formula	space group	case	functional	direction-averaged hole mass m$_h$ (harmonic mean) [m₀]
cubic BaO$_3$Ti	-	under uniaxial strain of +1% in the [110] direction	r2SCAN meta-GGA	1.127
Ruddlesden-Popper Sr2TiO4	I4/mmm	-	WC	1.404